When the (110) facet of cubic VCoSi (vanadium cobalt silicide) (F-43m) (7.7 Å slab) is calculated with PBEsol, the electron work function is 4.47 eV.
We ran PBE on a substitutional aluminum impurity at the germanium site in a sheet of germanium(IV) selenide (12.5% Al doping) and found that its electron work function is 5.08 eV.
We ran rev-vdW-DF2 on a two-dimensional crystal of rhombohedral TiFeCl6 (titanium iron chloride) (R3) (1L) and found that its electron work function is 5.97 eV.
We ran PBE on the (110) surface of FeCu3 (P4/mmm) (3.6 Å film) and found that its electron work function is 4.49 eV.
We ran PW91 on the (001) facet of orthorhombic TiNiSi2 (titanium nickel silicide) (Pmmn) (4.8 Å slab) and found that its electron work function is 3.93 eV.
We ran PBE on a hexagonal columbium carbide(11-20) slab (P63/mmc) (6.2 Å slab) and found that its electron work function is 3.98 eV. When NbC (Fm-3m) is measured, the work function is 3.8 eV.
When an orthorhombic ordered Mo0.5W0.5Si2(100) slab (Cmmm) (9.0 Å slab) is calculated with LDA, the electron work function is 4.40 eV.
We ran PW91 on the (001) surface of CrB-type CaSi (Cmcm) (3.9 Å film) and found that its electron work function is 2.88 eV.